| compound | space group | case | functional | shortest distance between the two Si atoms [Å] |
|---|---|---|---|---|
| monoclinic Bi12Ge3Si2Te19 | #8 | closely spaced dopants | r2SCAN+rVV10 | 2.372 |
| triclinic Al5Ga2P2Sb6Si | #1 | distant dopant pair | r²SCAN | 5.746 |